| Crystal | Space group | Theory | Energy of mixing from Al4NP2Sb and Al4NP2As in the Pmm2 structure [meV/atom] |
|---|---|---|---|
| Al8N2P4SbAs | Fmm2 | GGA-PBEsol | 4.992 |